## Cs₂LiMoF₆ (Fm3̄m)
r2SCAN+U results
mean Bader charge on cesium atoms: 0.91 e
mean Bader charge on lithium atoms: 0.94 e
mean Bader charge on molybdenum atoms: 2.14 e
mean Bader charge on fluorine atoms: -0.82 e

## C₈H₇NS (P2₁)
r2SCAN+rVV10 shifted to the HSE06 gap results
energy at which direct absorption first reaches 1 per micrometre: 4.59 eV
theoretical excess of the optical onset over the energy gap: 0.10 eV
energy at which direct absorption first reaches 10 per micrometre: 4.88 eV
absorption coefficient at 589 nm from direct transitions: 0.00 per μm
theoretical maximum power conversion efficiency of a 0.5 μm thick solar cell from direct absorption: 0.0 %